Simulation summary

triclinic silver lead ruthenium chloride Ag2PbRuCl8 (P-1) by r²SCAN+rVV10 => largest spin moment within a sphere 1.11 μB
tetragonal FeSr2O3Br (P4/nmm) by r²SCAN+U+rVV10 => largest spin moment within a sphere 3.76 μB
orthorhombic cesium sodium gadolinium antimonide Cs2NaGdSb2 (Ibam) by r²SCAN+rVV10 => largest spin moment within a sphere 7.11 μB
orthorhombic palladium tin oxide Pd3SnO6 (Cmmm) by r²SCAN => largest spin moment within a sphere 0.56 μB, best other order less best altermagnet -18 meV per magnetic atom